[DFT (r2SCAN)] hexagonal TmAgSn in P63mc: states at the Fermi level per eV per atom of its element (Tm 5d) = 0.23, states at the Fermi level per eV per atom of its element (Ag 4d) = 0.026, states at the Fermi level per eV per atom of its element (Sn 5s) = 0.004, states at the Fermi level per eV per atom of its element (Sn 5p) = 0.078
[DFT (r2SCAN)] tetragonal TaRhPd in I4mm: states at the Fermi level per eV per atom of its element (Ta 5d) = 0.57, states at the Fermi level per eV per atom of its element (Rh 4d) = 0.50, states at the Fermi level per eV per atom of its element (Pd 4d) = 0.13
[DFT (r2SCAN)] orthorhombic GdGa in Cmcm: states at the Fermi level per eV per atom of its element (Gd 5d) = 0.72, states at the Fermi level per eV per atom of its element (Gd 4f) = 0.037, states at the Fermi level per eV per atom of its element (Ga 4s) = 0.011, states at the Fermi level per eV per atom of its element (Ga 4p) = 0.48
[r2SCAN+rVV10] tetragonal BaCaRh2Ge2 in P4mm: states at the Fermi level per eV per atom of its element (Ba 5d) = 0.83, states at the Fermi level per eV per atom of its element (Ca 3d) = 0.40, states at the Fermi level per eV per atom of its element (Rh 4d) = 0.28, states at the Fermi level per eV per atom of its element (Ge 4s) = 0.058, states at the Fermi level per eV per atom of its element (Ge 4p) = 0.32
[DFT (r2SCAN)] monoclinic Sr2Ag2Ge in C2/m: states at the Fermi level per eV per atom of its element (Sr 4d) = 0.49, states at the Fermi level per eV per atom of its element (Ag 4d) = 0.069, states at the Fermi level per eV per atom of its element (Ge 4s) = 0.016, states at the Fermi level per eV per atom of its element (Ge 4p) = 0.99
[DFT (r2SCAN)] ReB2-type WB2 in P63/mmc: states at the Fermi level per eV per atom of its element (W 5d) = 0.24, states at the Fermi level per eV per atom of its element (B 2p) = 0.034
[DFT (r2SCAN)] tetragonal CaLa2Ir2 in P4/mbm: states at the Fermi level per eV per atom of its element (Ca 3d) = 0.22, states at the Fermi level per eV per atom of its element (La 5d) = 0.32, states at the Fermi level per eV per atom of its element (La 4f) = 0.025, states at the Fermi level per eV per atom of its element (Ir 5d) = 0.20
[DFT (r2SCAN)] Ca2Pd4Sn3Sb in P-4m2: states at the Fermi level per eV per atom of its element (Ca 3d) = 0.34, states at the Fermi level per eV per atom of its element (Pd 4d) = 0.24, states at the Fermi level per eV per atom of its element (Sn 5s) = 0.065, states at the Fermi level per eV per atom of its element (Sn 5p) = 0.55, states at the Fermi level per eV per atom of its element (Sb 5s) = 0.061, states at the Fermi level per eV per atom of its element (Sb 5p) = 0.34
[r2SCAN+rVV10] La6RhP2S3 in C2/m: states at the Fermi level per eV per atom of its element (La 5d) = 0.65, states at the Fermi level per eV per atom of its element (La 4f) = 0.068, states at the Fermi level per eV per atom of its element (Rh 4d) = 0.19, states at the Fermi level per eV per atom of its element (P 3p) = 0.065, states at the Fermi level per eV per atom of its element (S 3p) = 0.039
[DFT (r2SCAN)] AgInSn in Cm: states at the Fermi level per eV per atom of its element (Ag 4d) = 0.047, states at the Fermi level per eV per atom of its element (In 5s) = 0.092, states at the Fermi level per eV per atom of its element (In 5p) = 0.23, states at the Fermi level per eV per atom of its element (Sn 5s) = 0.074, states at the Fermi level per eV per atom of its element (Sn 5p) = 0.36
[DFT (r2SCAN)] SrYPt2Zn2 in P-3m1: states at the Fermi level per eV per atom of its element (Sr 4d) = 0.68, states at the Fermi level per eV per atom of its element (Y 4d) = 1.25, states at the Fermi level per eV per atom of its element (Pt 5d) = 0.19, states at the Fermi level per eV per atom of its element (Zn 3d) = 0.010
[DFT (r2SCAN)] hexagonal LaRh in P63/mmc: states at the Fermi level per eV per atom of its element (La 5d) = 0.37, states at the Fermi level per eV per atom of its element (La 4f) = 0.031, states at the Fermi level per eV per atom of its element (Rh 4d) = 0.073
[DFT (r2SCAN)] orthorhombic Ca2Ni3Ge5 in Ibam: states at the Fermi level per eV per atom of its element (Ca 3d) = 0.24, states at the Fermi level per eV per atom of its element (Ni 3d) = 0.35, states at the Fermi level per eV per atom of its element (Ge 4s) = 0.044, states at the Fermi level per eV per atom of its element (Ge 4p) = 0.28
[DFT (r2SCAN)] tetragonal NbPd2 in I4/mmm: states at the Fermi level per eV per atom of its element (Nb 4d) = 1.11, states at the Fermi level per eV per atom of its element (Pd 4d) = 0.16
[DFT (r2SCAN)] DyMnB4 in Pbam: states at the Fermi level per eV per atom of its element (Dy 5d) = 0.22, states at the Fermi level per eV per atom of its element (Mn 3d) = 0.81, states at the Fermi level per eV per atom of its element (B 2p) = 0.11
[DFT (r2SCAN)] tetragonal Nb14ZnSn in P4/mmm: states at the Fermi level per eV per atom of its element (Nb 4d) = 1.07, states at the Fermi level per eV per atom of its element (Zn 3d) = 0.052, states at the Fermi level per eV per atom of its element (Sn 5s) = 0.069, states at the Fermi level per eV per atom of its element (Sn 5p) = 0.23
[DFT (r2SCAN)] InSn4S5 in I4/m: states at the Fermi level per eV per atom of its element (In 5s) = 0.53, states at the Fermi level per eV per atom of its element (In 5p) = 0.080, states at the Fermi level per eV per atom of its element (Sn 5s) = 0.023, states at the Fermi level per eV per atom of its element (Sn 5p) = 0.080, states at the Fermi level per eV per atom of its element (S 3p) = 0.10
[DFT (r2SCAN)] tetragonal Mg5CuAu4 in P4/mmm: states at the Fermi level per eV per atom of its element (Cu 3d) = 0.061, states at the Fermi level per eV per atom of its element (Au 5d) = 0.046
[DFT (r2SCAN)] cubic Hf6PtBi in Pm-3: states at the Fermi level per eV per atom of its element (Hf 5d) = 0.72, states at the Fermi level per eV per atom of its element (Pt 5d) = 0.13, states at the Fermi level per eV per atom of its element (Bi 6s) = 0.019, states at the Fermi level per eV per atom of its element (Bi 6p) = 0.14
[DFT (r2SCAN)] cubic LaZn2 in Fd-3m: states at the Fermi level per eV per atom of its element (La 5d) = 0.73, states at the Fermi level per eV per atom of its element (La 4f) = 0.10, states at the Fermi level per eV per atom of its element (Zn 3d) = 0.008
[r2SCAN+rVV10] Y8ZnTe4Se3 in R-3m: states at the Fermi level per eV per atom of its element (Y 4d) = 0.76, states at the Fermi level per eV per atom of its element (Zn 3d) = 0.020, states at the Fermi level per eV per atom of its element (Te 5s) = 0.005, states at the Fermi level per eV per atom of its element (Te 5p) = 0.12, states at the Fermi level per eV per atom of its element (Se 4p) = 0.056
[DFT (r2SCAN)] tetragonal VCoNiZn in P4mm: states at the Fermi level per eV per atom of its element (V 3d) = 1.34, states at the Fermi level per eV per atom of its element (Co 3d) = 0.38, states at the Fermi level per eV per atom of its element (Ni 3d) = 0.59, states at the Fermi level per eV per atom of its element (Zn 3d) = 0.012
[r2SCAN+U] rhombohedral Sr2CoReO6 in R-3: states at the Fermi level per eV per atom of its element (Sr 4d) = 0.027, states at the Fermi level per eV per atom of its element (Co 3d) = 0.036, states at the Fermi level per eV per atom of its element (Re 5d) = 0.58, states at the Fermi level per eV per atom of its element (O 2p) = 0.060
[r2SCAN+rVV10] trigonal BiAuTe in P3m1: states at the Fermi level per eV per atom of its element (Bi 6s) = 0.026, states at the Fermi level per eV per atom of its element (Bi 6p) = 0.47, states at the Fermi level per eV per atom of its element (Au 5d) = 0.091, states at the Fermi level per eV per atom of its element (Te 5s) = 0.026, states at the Fermi level per eV per atom of its element (Te 5p) = 0.32